* a-In-Ga-O (cation ratio In:Ga = 1:5), O atom (neighbours Ga at 1.86 Å (which has 4 O), Ga at 1.87 Å (4 O), In at 2.17 Å (6 O)), defect-free, quenched sample 8: LAK ΔSCF on r²SCAN geometries (remark: not checked against measurements; a learned potential made the glass) O 1s chemical shift in binding energy, referenced to the average of all O sites in the defect-free film -0.35 eV
* amorphous HfO2 with 6.7 OH per nm², O atom (in C4H10AlO; bonded to C and Al, and to Hf of the surface) of the adsorbed product of the step O-H* + AlMe2(OiPr) → O-AlMe(OiPr)* + CH4, coverage 0.84 per nm²: PBEsol ΔSCF on r²SCAN+rVV10 geometries (remark: not checked against measurements; one small patch, and a learned potential made the glass; the product may have lower forms) O 1s binding energy shift relative to O bonded to C and Al in gas-phase AlMe2(OiPr) -0.56 eV
* SiO$_{2}$ on (001)-oriented Si, O atom (bonded to 2 Si at 1.60 to 1.66 Å with an angle of 138°; 1.6 Å from the defect's centre; 0.8 Å into the Si from the interface) at a Si dangling bond (backed by two Si and one O) (charge +1; 1.7 Å into the Si from the interface) in a stack: HSE06 ΔSCF (remark: atoms' shifts narrowly missed their lab check; one small model of the interface) XPS binding-energy shift of O 1s from the same atom's defect-free value 0.91 eV
* a-In-Zn-O (cation ratio In:Zn = 1:2), O atom (neighbours Zn at 1.92 Å (which has 4 O), Zn at 1.92 Å (4 O), Zn at 2.01 Å (4 O), Zn at 2.20 Å (4 O)), defect-free, quenched sample 3: r²SCAN ΔSCF (remark: not checked against measurements; a learned potential made the glass) O 1s chemical shift in binding energy, referenced to the average of all O sites in the defect-free film 0.27 eV
* cubic yttria in Ia$\bar{3}$, (H$_{i}$–Ge$_{Y}$) defect complex, charge +2, on the Y site with 6 O at 2.25 to 2.33 Å, atom: O with 1 H at 0.99 Å, 3 Y at 2.28 to 2.33 Å and 1 O at 2.61 Å, 1.0 Å from the defect: HSE06 ΔSCF on r²SCAN geometries (remark: such values missed their lab check) change in oxygen 1s binding energy from its perfect-crystal value 2.65 eV
* a-In-Ga-O (cation ratio In:Ga = 3:1), O atom (neighbours Ga at 1.92 Å (which has 4 O), Ga at 2.00 Å (5 O), In at 2.32 Å (6 O), In at 2.34 Å (6 O); 2.5 Å from the defect) at an O vacancy (charge +2; the missing O was bonded to 3 In and 1 Ga; nearest metals In at 2.0 Å, In at 2.0 Å, Ga at 2.2 Å, In at 2.6 Å and Ga at 3.7 Å): HSE06 ΔSCF on r²SCAN geometries (remark: not checked against measurements; a learned potential made the glass; without the cell's charged background, about 0.2 eV higher per unit of positive charge) O 1s chemical shift in binding energy, referenced to the average of all O sites in the defect-free film 0.53 eV
* GeO$_{2}$ on (111)-oriented Ge, O atom (bonded to 2 Ge at 1.72 to 1.79 Å with an angle of 138°; 3.4 Å from the defect's centre; 0.5 Å into the amorphous GeO2 from the interface) at a Ge dangling bond (backed by three Ge) (charge -1; 0.5 Å into the Ge from the interface) in a stack: HSE06 ΔSCF (remark: atoms' shifts narrowly missed their lab check; one small model of the interface) O 1s BE shift (reference: mean peak position inside the amorphous GeO$_{2}$, defect absent) -1.27 eV
* gallium phosphide, (O$_{P}$–O$_{P}$) defect complex, charge +2, atom: O with 3 Ga at 1.98 to 2.03 Å, part of the defect: r²SCAN ΔSCF (remark: such values missed their lab check; one k-point can split like atoms by about 0.3 eV) O 1s core-level shift with respect to O_P in the +1 charge state 0.26 eV, initial-state O 1s binding-energy shift with respect to the O_P defect with charge +1 0.19 eV, final-state relaxation contribution to the O 1s BE shift (reference: O on the P sublattice at charge +1) 0.07 eV
* a-In-Ga-O (cation ratio In:Ga = 1:2), O atom (neighbours Ga at 1.91 Å (which has 4 O), Ga at 1.95 Å (4 O), In at 2.15 Å (5 O); 1.7 Å from the defect) at an O vacancy (charge +2; the missing O was bonded to 1 In and 2 Ga; nearest metals Ga at 1.8 Å, In at 2.1 Å, Ga at 2.6 Å, Ga at 3.2 Å and In at 3.3 Å): HSE06 ΔSCF on r²SCAN geometries (remark: not checked against measurements; a learned potential made the glass; includes a lasting rearrangement of the glass; without the cell's charged background, about 0.2 eV higher per unit of positive charge) O 1s chemical shift in binding energy, referenced to the average of all O sites in the defect-free film 0.54 eV
* α-cristobalite SiO2(101) with 2.4 OSiMe3 and 2.4 OH per nm², O atom (in C5H5F3O2; bonded to C, and to Si of the surface; accepting an H bond from O) of reacted trifluoroacetylacetone (enol) (turned into C6H8F3O2 (with CH3 from the slab, on Si)), coverage 0.61 per nm²: r²SCAN ΔSCF on r²SCAN+rVV10 geometries (remark: not checked against measurements; one of several forms of this termination; other products may be lower) core-level O 1s binding-energy shift (relative to O bonded to C in gaseous Htfac) -1.01 eV, initial-state part of the O 1s shift (relative to O bonded to C in gaseous Htfac) -0.43 eV, final-state (screening) part of the O 1s shift (relative to O bonded to C in gaseous Htfac) -0.58 eV
* HfO$_{2}$/SiO$_{2}$ on strained Si$_{0.75}$Ge$_{0.25}$(001) with the in-plane lattice constant of Si, O atom (bonded to 2 Si at 1.61 to 1.63 Å with an angle of 148°; 2.1 Å from the defect's centre; at the Si0.75Ge0.25/SiO2 interface at the channel's lower face) at a Si dangling bond (backed by two Ge and one O) with added Cl (charge 0; 0.5 Å into the amorphous SiO2 from the Si0.75Ge0.25/SiO2 interface at the channel's lower face) in a stack: r²SCAN ΔSCF on HSE06 geometries (remark: atoms' shifts narrowly missed their lab check; one small model of the interface; the alloy is an ordered stand-in) XPS binding-energy shift of O 1s from the same atom's defect-free value 0.08 eV
* HfO$_{2}$-on-SiO$_{2}$ dielectric stack on the (001) surface of silicon, O atom (bonded to 2 Si at 1.61 to 1.65 Å with an angle of 135°; 2.6 Å from the defect's centre; 0.6 Å into the Si from the Si/SiO2 interface at the channel's upper face) at interstitial O (charge 0; 1.4 Å into the amorphous SiO2 from the Si/SiO2 interface at the channel's upper face) in a stack: HSE06 ΔSCF (remark: atoms' shifts narrowly missed their lab check; one small model of the interface; atoms move off their sites) XPS binding-energy shift of O 1s from the same atom's defect-free value -0.69 eV
* hydroxylated wurtzite ZnO(0001) (5.6 bridging OH/nm²), O atom (bonded to C, and to Zn of the surface; O-C 1.30 Å, O-surface Zn 2.07 Å) of intact adsorbed Mo(CO)6, coverage 0.92 per nm²: HSE06 ΔSCF on r²SCAN+rVV10 geometries (remark: not checked against measurements; the slab has an unscreened polarization field; a bond of the surface opens) shift in O 1s binding energy from O bonded to C in gaseous hexacarbonylmolybdenum -5.95 eV
* a-Ga-Zn-O (cation ratio Ga:Zn = 1:2), hydroxyl's O at an O vacancy holding two H (charge +2): HSE06 ΔSCF on r²SCAN geometries (remark: a learned potential made the glass; without the cell's charged background, about 0.2 eV higher per unit of positive charge; some sites include a lasting rearrangement of the glass) site-averaged O 1s CLS (7 sites, site BE minus mean O BE in the defect-free film) 1.60 eV, O 1s core-level binding energy shift relative to the O average in the defect-free film (minimum over 7 sites) 0.81 eV, shift in O 1s core-electron binding energy (ΔCEBE) from the O average of the film without defects, maximum of 7 sites 2.21 eV
* hydroxylated α-Al2O3(0001), with 15.3 bridging OH per nm², surface O atom (bonded to 2 Al, and to Zr of the adsorbate; level with the adsorbate-free surface's top heavy atom; one of 2 alike) beside the adsorbed product of the step O-H* + O-ZrCl3* → (O)2ZrCl2* + HCl (earlier: ZrCl4 binds at O-H and loses Cl as HCl), coverage 0.73 per nm²: HSE06 ΔSCF on r²SCAN+rVV10 geometries (remark: its lab check passed, but had no case like this; the product may have lower forms) O 1s binding energy shift relative to the substrate peak 0.00 eV
* a-Ga-Zn-O (cation ratio Ga:Zn = 1:1), O atom (of a hydroxyl; neighbours Ga at 1.89 Å (which has 4 O), Zn at 2.01 Å (4 O), Zn at 2.25 Å (4 O); H at 1.011 Å; 1.01 Å from the defect) at interstitial H (charge +1; as a hydroxyl; nearest metals Ga at 2.3 Å, Zn at 2.4 Å, Zn at 2.5 Å, Ga at 2.7 Å and Ga at 2.8 Å): r²SCAN ΔSCF (remark: a learned potential made the glass; without the cell's charged background, about 0.2 eV higher per unit of positive charge) O 1s chemical shift in binding energy, referenced to the average of all O sites in the defect-free film 1.50 eV
* a-In-Zn-O (cation ratio In:Zn = 2:1), O atom (neighbours In at 2.04 Å (which has 5 O), In at 2.15 Å (4 O), In at 2.18 Å (5 O); 3.32 Å from the defect) at an O vacancy holding one H (charge -1; as H on metal; the missing O was bonded to 3 In and 1 Zn; nearest metals In at 1.9 Å, In at 2.1 Å, In at 2.6 Å, Zn at 2.7 Å and In at 2.9 Å): HSE06 ΔSCF on r²SCAN geometries (remark: not checked against measurements; a learned potential made the glass; it may ionize in a larger cell; metals trap two of the electrons, and in HSE06 such forms are almost never as stable as charge +1; without the cell's charged background, about 0.2 eV higher per unit of positive charge) O 1s chemical shift in binding energy, referenced to the average of all O sites in the defect-free film -0.59 eV
* HfO$_{2}$ on (001)-oriented Si, O atom (bonded to 1 Si at 1.63 Å and 1 Hf at 1.98 Å with an angle of 148°; 3.2 Å from the defect's centre; 0.9 Å into the amorphous HfO2 from the interface) at a Si dangling bond (backed by three Si) (charge -1; 0.3 Å into the Si from the interface) in a stack: r²SCAN ΔSCF on HSE06 geometries (remark: atoms' shifts narrowly missed their lab check; one small model of the interface) XPS binding-energy shift of O 1s from the same atom's defect-free value -0.34 eV
* a-Ga-Zn-O (cation ratio Ga:Zn = 5:1), O atom (neighbours Ga at 1.87 Å (which has 5 O), Ga at 1.89 Å (6 O), Ga at 1.99 Å (4 O); 3.58 Å from the defect) at interstitial H (charge -1; as H on metal; nearest metals Ga at 1.6 Å, Zn at 2.0 Å, Ga at 3.1 Å, Zn at 3.1 Å and Zn at 3.2 Å): LAK ΔSCF on r²SCAN geometries (remark: not checked against measurements; a learned potential made the glass; usually not the lowest form at this charge; includes a lasting rearrangement of the glass; without the cell's charged background, about 0.2 eV higher per unit of positive charge) O 1s chemical shift in binding energy, referenced to the average of all O sites in the defect-free film -0.71 eV
* amorphous phase of InGaZnO$_{4}$ (3 K/ps quench), O atom (neighbours Ga at 1.84 Å (which has 4 O), In at 2.16 Å (4 O), In at 2.19 Å (6 O), In at 2.44 Å (6 O); 2.66 Å from the defect) at an O vacancy (charge +2; the missing O was bonded to 2 In, 1 Ga and 1 Zn; nearest metals Zn at 2.3 Å, Ga at 2.3 Å, In at 2.4 Å, In at 2.4 Å and Zn at 3.7 Å): r²SCAN ΔSCF (remark: not checked against measurements; a learned potential made the glass; without the cell's charged background, about 0.2 eV higher per unit of positive charge) O 1s chemical shift in binding energy, referenced to the average of all O sites in the defect-free film 0.36 eV
* a-HfO$_{2}$ on a-InGaZnO$_{4}$, O atom (bonded to 1 H at 0.97 Å, 1 Zn at 2.01 Å and 1 In at 2.10 Å; bonded to the added H; 6.7 Å into the amorphous InGaZnO4 from the interface) at interstitial H (charge +1; 6.8 Å into the amorphous InGaZnO4 from the interface) in a stack: PBEsol ΔSCF on HSE06 geometries (remark: atoms' shifts narrowly missed their lab check; one small model of the interface) O 1s BE shift (reference: mean peak position inside the amorphous InGaZnO$_{4}$, defect absent) 1.20 eV, initial-state contribution to the O 1s core-level shift relative to the mean line position inside defect-free amorphous InGaZnO$_{4}$ 0.62 eV, final-state contribution to the O 1s core-level shift relative to the mean line inside defect-free amorphous InGaZnO$_{4}$ 0.58 eV
* fluorinated anatase TiO$_{2}$ (101), terminal F density 5.2 nm⁻², bridging F density 5.2 nm⁻², O atom (bonded to H and C, and to Ti of the surface; donating an H bond to F) of intact adsorbed iPrOH, coverage 0.86 per nm²: r²SCAN ΔSCF on r²SCAN+rVV10 geometries (remark: not checked against measurements) core-level O 1s binding-energy shift relative to O bonded to H and C in gaseous iPrOH 0.93 eV, initial-state part of the O 1s shift (relative to O bonded to H and C in gaseous iPrOH) 3.07 eV, final-state (screening) part of the O 1s shift (relative to O bonded to H and C in gaseous iPrOH) -2.14 eV
* SiO2 on the polar faces of GaN, O atom (bonded to 1 H at 0.97 Å, 1 Si at 1.70 Å and 1 Ga at 1.94 Å; bonded to the added H; 1.1 Å into the amorphous SiO2 from the interface at the Ga face (0001) of GaN) at an O vacancy with added H (charge +3; 1.6 Å into the amorphous SiO2 from the interface at the Ga face (0001) of GaN) in a stack: PBEsol ΔSCF on HSE06 geometries (remark: atoms' shifts narrowly missed their lab check; one small model of the interface; atoms move off their sites; the passivant doesn't stay bonded at the defect) XPS binding-energy shift of O 1s from the same atom's defect-free value 4.29 eV, O 1s chemical shift due to initial-state effects, relative to the same atom in the defect-free system 3.85 eV, final-state term of ΔE$_{B}$(O 1s) relative to the same atom in the defect-free model 0.44 eV
* bare hexagonal La2O3(0001), surface O atom (bonded to 4 La; 1.1 Å below the adsorbate-free surface's top heavy atom) beside reacted SiH2I2 (split into H2ISi (on La and O) and I (on La)), coverage 0.83 per nm²: r²SCAN ΔSCF on r²SCAN+rVV10 geometries (remark: its lab check passed, but had no case like this; the substrate's O line converged slowly; other products may be lower; a little less sure, as it converged slowly) O 1s binding energy shift relative to the substrate peak -0.32 eV, final-state contribution to the O 1s core-level shift relative to the substrate peak 0.08 eV